First-principles data

W$_{3}$S$_{2}$Se$_{4}$ in P3m1 / HLE17 (remark: doubtful) / D(E) averaged from about 0.2 eV below to about 0.2 eV above E$_{F}$: 0.414 states/eV per atom
SnTiO$_{4}$ in Pmma, superlattice with a 2 + 2 repeat / r2SCAN / volume per atom: 12.6 Å³/atom
Al$_{4}$P$_{2}$AsSb in R3m, 2 GPa / r2SCAN0 / theoretical energy gap: 1.58 eV
Ga$_{5}$Al$_{3}$C$_{2}$O$_{8}$ in P1 / PBEsol / ⟨ε$_{∞}$⟩: 3.785 / isotropically averaged refractive index n(λ → ∞): 1.946